First-principles data

At the HSE06 hybrid DFT level, Mg substituting for Ag in AgInGa5 (P4/mmm) (1 in 8) shows a density of states within about 0.4 eV of the Fermi level of 0.333 states/eV per atom.